Calculated properties

crystal  symmetry  system  functional  remark  result
the reaction SiH3Cl* → SiH2Cl* + H* on Co/Si-terminated CoSi(100) precovered with 3.2 Me-amd per nm²  -  1.56 nm² cell, Me-amd: N,N'-dimethylacetamidinate  harmonic transition-state theory on rev-vdW-DF2  this method missed its lab check on clean surfaces' barriers; the surface itself rearranges; the layer rearranges into a higher form than its reference, and a lower one may exist; it may split as it lands; the layer has a lower arrangement that the search missed  lg(k_fwd/s⁻¹) at 200 °C 11.7; lg(k_fwd/s⁻¹) at 300 °C 12.0; lg(k_fwd/s⁻¹) at 400 °C 12.3
wurtzite AlN  P63mc  B on Al's site next to Y on Al's site, charge +1, spin 1/2, about Cs symmetry, nucleus: Y with 5 N at 2.15 to 2.96 Å, part of the defect, 2.96 Å from the atom with the most spin  r2SCAN on HSE06 geometries  the isotropic part lacks core polarization  isotropic part of the ⁸⁹Y hyperfine tensor 0.99 MHz; ⁸⁹Y uniaxial hyperfine constant (A∥ − a_iso)/2 -0.54 MHz
gaseous Mg(OAc)2  -  name: bis(acetato)magnesium  binary-encounter-Bethe (BEB) theory on G0W0 levels//ωB97X-D3(BJ)  not checked against measurements  total electron-impact ionization cross section at 12 eV 0.152 Å²; total electron-impact ionization cross section at 15 eV 1.38 Å²; total electron-impact ionization cross section at 20 eV 4.78 Å²; total electron-impact ionization cross section at 30 eV 10.3 Å²; total electron-impact ionization cross section at 50 eV 15.6 Å²; total electron-impact ionization cross section at 70 eV 17.1 Å²
MoC  P-6m2  vacancy-assisted Re migration, Mo sublattice, paired with V_Mo, rich limits at the elemental references or the onset of spontaneous vacancy formation, other compounds not considered  r2SCAN meta-GGA  this method missed its lab check; a structure wasn't relaxed in its final electronic state; diffusion in real samples may be far faster  activation energy for diffusion including vacancy formation in the molybdenum-rich limit 9.24 eV; activation energy for diffusion including vacancy formation in the carbon-rich limit 8.81 eV
ferroelectric orthorhombic HfO2  -  Sc_Hf, charge 0, spin 1/2, about C1 symmetry, nucleus: O with 2 Hf at 2.02 to 2.11 Å and 1 Sc at 2.16 Å, 2.68 Å from the atom with the most spin  DD-PBE0 on HSE06 geometries  a lower, rearranged state exists; the electron may be partly the host's own; the sign means little, as η is near 1  electric quadrupole interaction constant eQV_zz/h of O-17 -0.91 MHz
SiO2 on the {0001} faces of 4H-SiC  -  O vacancy with added F (charge -1; 0.8 Å into the amorphous SiO2 from the interface at the Si face (0001) of 4H-SiC; nearest its centre are F at 1.0 Å, Si at 1.6 Å and Si at 1.9 Å) in a stack  PBEsol on HSE06 geometries  atoms' shifts narrowly missed their lab check; one small model of the interface; the passivant doesn't stay bonded at the defect  initial-state shift in the 1s binding energy of one oxygen atom caused by the defect centered 2.8 Å away -0.62 eV; initial-state shift in the 2p binding energy of one silicon atom caused by the defect centered 2.9 Å away -0.44 eV; initial-state shift in the 1s binding energy of one oxygen atom caused by the defect centered 3.0 Å away -0.53 eV; initial-state shift in the 1s binding energy of one oxygen atom caused by the defect centered 3.1 Å away -1.14 eV; initial-state shift in the 1s binding energy of one oxygen atom caused by the defect centered 3.2 Å away -0.40 eV; initial-state shift in the 1s binding energy of one oxygen atom caused by the defect centered 3.3 Å away -0.41 eV
bare Ta(110)  -  ordered monolayer of the carboxylic acid C12H25NO2 (R-COOH → RCOO* + ½ H2, R = 11-aminoundecyl), 3.72 molecules per nm², 2 per cell  r2SCAN+rVV10 on rev-vdW-DF2 geometries  this kind of calculation missed its lab check; such changes were mostly too negative; a carboxylate has bent over, and binds through its carbon too  work function change upon coating -1.51 eV
elementary step MoCl4* + SiI3* → MoCl3* + SiClI3* on Si-terminated Mo5Si3(110)  -  -  harmonic transition-state theory on rev-vdW-DF2  this method missed its lab check on barriers; a bond is so stretched that an adsorbate may be little more than its pieces; close to its periodic image, so may depend on the cell's size; the barrier may be far too high, as the path may not begin at the reactant's lowest pose; the path may not begin at the reactant's pose; only an estimate, as no saddle converged; further bonds break past the saddle  common logarithm of the rate constant of the forward reaction in s⁻¹ per site, at 200 °C and unit coverages -10.8; common logarithm of the rate constant of the forward reaction in s⁻¹ per site, at 300 °C and unit coverages -6.4; common logarithm of the rate constant of the forward reaction in s⁻¹ per site, at 400 °C and unit coverages -3.4
the gas-phase protolysis MoHCp(CO)3 + N2H4 → MoH(NH2NH)(CO)3 + CpH  -  -  transition-state theory with Eckart tunneling on r2SCAN-D4//ωB97X-D3(BJ)  the same calculation in ωB97M-V missed its lab check on rates  log₁₀ of the second-order rate constant (cm³ molecule⁻¹ s⁻¹) in the infinite-pressure limit at 100 °C -28.7; log₁₀ of the second-order rate constant (cm³ molecule⁻¹ s⁻¹) in the infinite-pressure limit at 200 °C -25.7; log₁₀ of the second-order rate constant (cm³ molecule⁻¹ s⁻¹) in the infinite-pressure limit at 300 °C -23.8; log₁₀ of the second-order rate constant (cm³ molecule⁻¹ s⁻¹) in the infinite-pressure limit at 400 °C -22.4
deposition of solid W from gaseous W(CH3)6 and H2O by W(CH3)6 + 6 H2O → W + 6 CO + 15 H2, with all other species gaseous  -  -  ωB97M-V with measured sublimation enthalpies  this method missed its lab check  ΔHr at 298 K 5.73 eV
adsorbate-free cubic-phase TaN(100) with structural distortion  -  C atom (bonded to N and 5 Ta of the surface) of reacted CF (split into C (on N and Ta) and F (on Ta)), areal coverage of 0.65 per square nanometer  r2SCAN ΔSCF on r2SCAN+rVV10 geometries  not checked against measurements; the thin slab distorts; the surface is metastable, as it has a lower form; the slab is probably too thin, so it may be 0.4 eV off; other products may be lower  C 1s BE shift from C with 4 bonded H neighbors in CH4 vapor (WF of the adsorbate-free surface added) -3.36 eV; C 1s binding-energy shift excluding final-state relaxation, with the pre-adsorption surface work function added (reference: C bonded to 4 H in gas-phase CH4) 1.48 eV; final-state (FS) term of the C 1s CLS (ref. C bound to 4 H in CH4 gas, adsorbate-free surface WF added) -4.84 eV
Ni–Cl bond scission of NiCl* to Ni* + Cl* over the Al termination of NiAl(100)  -  -  RPBE//rev-vdW-DF2  -  activation barrier relative to the adsorbed reactant 0.34 eV
amorphous 2:1:2 indium-gallium-zinc oxide  -  In atom (bonded to 5 O at 2.03 to 2.24 Å), quenched structure 7, no defects  LAK on r2SCAN geometries  such values missed their lab check, which had only other elements; a learned potential made the glass  ¹¹⁵In quadrupole coupling C_Q (eQV_zz/h) -301 MHz
vapor-phase conversion of ReF6 to Re(CH3N(CH3)NH)F5 by protonolysis with (CH3)2NNH2 (byproduct HF)  -  -  ωB97X-D3(BJ)  -  new Re–N bond length in the first product 2.02 Å; Mayer bond order (MBO) of the newly formed Re–N bond in the first product 1.58; partial atomic charge (Hirshfeld) on Re in product 1 0.74 e; newly formed H–F bond distance in product 2 0.93 Å; Mayer bond order of the second product's new hydrogen–fluorine bond 0.97
TaN(001)–amorphous Al2O3–TaN(001) junction with O added at an areal density of 4.8 nm⁻²  -  added F atom (bonded to 1 Al at 1.91 Å and 1 Ta at 2.21 Å with an angle of 173°; 2.1 Å into the amorphous Al2O3 from the electrode's outer plane) at F on O's site (2.1 Å into the amorphous Al2O3 from the electrode's outer plane) in a stack  r2SCAN meta-GGA  one small model of the interface; the stack has a lower, rebuilt form  F Bader charge (ground state) -0.89 e; number of extra electrons on the core-ionised atom in bands within approximately 1 eV of the Fermi level 0.00
amorphous GeO2  -  one H2 molecule, at one cell's bottleneck, in a ring of 8 Ge and 8 O atoms, centred 2.21 Å from the nearest atom of the undisturbed glass, closest contact H to O 2.07 Å  PBE0-D3(BJ) on r2SCAN+rVV10 geometries  not checked against measurements; a learned potential made the glass  overall permeation barrier along the optimal minimum-energy path (MEP) through the glass, referenced to the isolated gas species 0.20 eV; diffusion activation energy ED (maximum along the most favourable pathway through the glass, measured from the most stable site) 0.36 eV
dissociative attachment of a free electron to ReO2Cl3 (gas phase, products ReO2Cl2⁻ and Cl)  -  -  CCSD(T)//ωB97X-D3(BJ)  not checked against measurements; some of this molecule's thresholds have a large triples correction  thermodynamic energy threshold E_thr at 0 K -0.93 eV
gallium zinc oxide (amorphous, 2 Ga per 1 Zn)  -  O atom (neighbours Ga at 1.80 Å (which has 4 O), Ga at 1.85 Å (4 O), Zn at 1.97 Å (4 O); 2.37 Å from the defect) at an O vacancy (charge +1; the missing O was bonded to 2 Ga and 1 Zn; nearest metals Ga at 1.7 Å, Zn at 2.3 Å, Ga at 3.1 Å, Ga at 3.3 Å and Ga at 3.4 Å)  LAK on r2SCAN geometries  not checked against measurements; a learned potential made the glass; it may ionize in a larger cell; this form is never the stable one in HSE06  contact hyperfine parameter for O-17 -99.0 MHz; smallest-magnitude principal value of the ¹⁷O hyperfine tensor -88.0 MHz; intermediate-magnitude principal value of the ¹⁷O hyperfine tensor -88.0 MHz; principal ¹⁷O hyperfine coupling constant of largest magnitude -121 MHz
aqueous cleavage of the Si-O bond of Si(CH3)2-O in the ring Si(CH3)2O(SiH2O) (a cluster model of a low-k organosilicate) by water  -  extra explicit H2O: 3, medium: pure water, mechanism: associative  ωB97M-V/C-PCM//B3LYP-D4  this method missed its lab check  free energy of activation ΔG_act (25 °C, max. rise from reactants or any prior minimum) 64.5 kJ/mol; common logarithm of the transition-state theory (TST) rate per bond per second in pure water at 25 °C 1.5
amorphous In-Ga-Zn oxide (In:Ga:Zn = 1:1:2)  -  O atom (bonded to 1 Ga and 2 Zn; 2.88 Å from the defect) at an O vacancy holding two H (charge +2; as one H on metal and a hydroxyl; the missing O was bonded to 2 In and 2 Zn; nearest metals Zn at 1.9 Å, In at 2.2 Å, In at 2.5 Å, Zn at 2.6 Å and Ga at 3.3 Å)  r2SCAN meta-GGA  not checked against measurements; a learned potential made the glass; without the cell's charged background, about 0.2 eV higher per unit of positive charge; with the core hole its sign may differ  initial-state chemical shift of the O 1s binding energy from its mean in the defect-free film -0.24 eV; initial-state O 1s core-level shift (CLS) from the same atom's binding energy in the pristine structure 0.06 eV
rutile MgF2  P42/mnm  Au on Mg's site, with the pure elements as reservoirs  HSE06 hybrid DFT  not checked against measurements  formation energy ΔEf with the Fermi level at the center of the bandgap 9.70 eV; most stable charge state with the Fermi level at midgap 0.00 e; energy of formation for net charge +2 with the electron chemical potential at the VBM 5.76 eV; energy of formation for net charge +1 with the electron chemical potential at the VBM 6.72 eV; energy of formation for net charge 0 with the electron chemical potential at the VBM 9.70 eV; energy of formation for net charge -1 with the electron chemical potential at the VBM 15.07 eV
amorphous In-Ga-Zn oxide (In:Ga:Zn = 1:4:1)  -  Ga atom (bonded to 5 O; 2.77 Å from the defect) at interstitial H (charge +1; as a hydroxyl; nearest metals Ga at 2.4 Å, Ga at 2.4 Å, Ga at 2.8 Å, Zn at 3.0 Å and Ga at 3.1 Å)  r2SCAN meta-GGA  such values missed their lab check; a learned potential made the glass  C_Q (e²qQ/h) of ⁷¹Ga 17.9 MHz; quadrupolar asymmetry parameter ηQ 0.25
H_i defect in amorphous In-Hf-Zn oxide, cation ratio In:Hf:Zn = 3:1:2  -  average of all samples  HSE06 (relaxed in HSE06)  a learned potential made the glass; the activation energy is too high, to judge by measurements on In-Ga-Zn oxides  activation energy for long-range migration out of the deepest trap site, charge +1 1.30 eV
ordered Hf0.5Zr0.5O2  Pc  C_O-N_O complex, polar orthorhombic phase, Hf and Zr in alternate (001) planes, charge 0, spin 1/2, on the O site with 2 Hf and 2 Zr at a mean 2.19 Å and the O site with 2 Hf and 2 Zr at a mean 2.19 Å, about C1 symmetry, nucleus: Zr with 6 O at 2.01 to 2.77 Å, 1 N at 2.17 Å and 1 C at 2.20 Å, 2.2 Å from the atom with the most spin  PBEsol on HSE06 geometries  the isotropic part is numerically unsure by about 3 MHz; the isotropic part lacks core polarization  ⁹¹Zr isotropic hyperfine coupling constant 8.18 MHz
Ge(100)-p(2×2) (clean, buckled dimers)  -  Ga atom (bonded to 3 C, and to Ge of the surface) of intact adsorbed GaEt3, areal coverage of 0.78 per square nanometer  r2SCAN ΔSCF on r2SCAN+rVV10 geometries  its lab check passed, but had no case like this; its calibration, in a metal, may not carry over; at best metastable, as a reacted form is lower  Ga 2p3/2 binding energy (referenced to the vacuum level of the adsorbate-free surface, calibrated to one measured line) 1120.48 eV
Co  P63/mmc  (0001)[1-100] shear superimposed on a constant hydrostatic tensile stress of 2 GPa, other stress components relaxed, stress and strain relative to the hydrostatic state  r2SCAN meta-GGA  -  shear stress based on instantaneous area at a shear strain γ of 1.4% 1.24 GPa; shear stress based on instantaneous area at a shear strain γ of 2.4% 1.45 GPa; shear stress based on instantaneous area at a shear strain γ of 3.5% 1.97 GPa; shear stress based on instantaneous area at a shear strain γ of 5.2% 2.78 GPa; shear stress based on instantaneous area at a shear strain γ of 6.1% 3.10 GPa; shear stress based on instantaneous area at a shear strain γ of 7% 3.36 GPa
Al2O3/In0.5Ga0.5As(001) stack (As-terminated substrate)  -  added F atom (bonded to 1 Al at 1.77 Å; 0.5 Å into the amorphous Al2O3 from the interface) at an As dangling bond (backed by one Al, one Ga and one In) with added F (charge -2; 0.1 Å into the In0.5Ga0.5As from the interface) in a stack  r2SCAN ΔSCF on HSE06 geometries  atoms' shifts narrowly missed their lab check; one small model of the interface; the alloy is an ordered stand-in; the passivant doesn't stay bonded at the defect; the defect has rebonded away from its first site  F 1s BE referenced to the In0.5Ga0.5As VBM (calibrated to a single experimental peak) 684.71 eV
intermediate of the gas-phase protolysis Ru(Me-amd)2(CO)2 + HCl → Ru(Me-amd)Cl(CO)2 + HMe-amd  -  singlet, whose only reacting bonds are the old Ru-N and the new H-N; HMe-amd: N,N'-dimethylacetamidine, Me-amd: N,N'-dimethylacetamidinate  PBE0-D3(BJ)//ωB97X-D3(BJ)  not checked against measurements  enthalpy change from the free reactants at 298 K -45.5 kJ/mol
a-InGaZnO4 (cooling rate 270 K/ps)  -  In atom (bonded to 5 O; 3.77 Å from the defect) at an O vacancy with one H 2.3 Å away (charge -1; as H on metal; the missing O was bonded to 2 In and 2 Zn; the metals nearest to the vacant site are Zn at 1.6 Å, In at 1.8 Å, Zn at 1.9 Å, In at 2.3 Å and Ga at 3.4 Å)  r2SCAN meta-GGA  not checked against measurements; a learned potential made the glass; it may ionize in a larger cell; metals trap two of the electrons, and in HSE06 such forms are almost never as stable as charge +1; without the cell's charged background, about 0.2 eV higher per unit of positive charge; with the core hole its sign may differ  initial-state chemical shift of the In 1s binding energy from its mean in the defect-free film -0.04 eV; initial-state In 1s core-level shift (CLS) from the same atom's binding energy in the pristine structure -0.06 eV
tetragonal (P42/nmc) Hf0.5Zr0.5O2 with La on 6.25% of the cation sites and W on 3.12% of the cation sites  -  stress-free, one quasi-random Zr15Hf14La2WO64 cell  HSE06 hybrid DFT  not checked against measurements; the tetragonal cell is distorted, and is tetragonal only on average  shortest lattice parameter of the pseudocubic cell 5.113 Å; intermediate pseudo-cubic cell parameter 5.133 Å; length of the longest pseudocubic cell edge 5.221 Å
gaseous zinc dichloride (ZnCl2)  -  Cl atom (bonded to Zn; one of 2 alike), gas phase, single molecule  all-electron r2SCAN ΔSCF on r2SCAN+rVV10 geometries  its lab check passed, but lacked some of these elements  Cl 2p3/2 binding energy shift relative to Cl bonded to H in gas-phase HCl -1.31 eV
Ni2Si  Pnma  Cu on Si's site  optB86b-vdW on r2SCAN geometries  not checked against measurements  heat of solution of copper (references: bulk Cu and bulk Si) 1.30 eV